## PtLa$_3$Cl$_3$ (#214), (110) slab
r2SCAN results
r2SCAN energy change on adsorption of CH$_4$ without dissociation: -0.22 eV

## La$_2$O$_2$Se (lanthanum oxyselenide) (#164)
r²SCAN+rVV10 results
theoretical density: 6.27 g/cc
energy above the convex hull of competing phases: -113 meV per atom
cohesive energy of the solid: 6.80 eV/atom